Task: estimate the GFN1-xTB (tight binding) result for 4H-Ge in P6_3/mmc (relaxed from P63/mmc).
Answer: E − E(diamond structure) 6.37 meV per atom